First-principles data

According to SevenNet-0 (machine-learned potential), SnGe₉ in R3m, rhombohedral (remark: without LO-TO splitting) has a highest-frequency Γ mode without LO–TO splitting of 204 1/cm. According to DFT-r2SCAN, NaCuS in P4/nmm, tetragonal (remark: without LO-TO splitting) has a highest-frequency Γ mode without LO–TO splitting of 268 1/cm.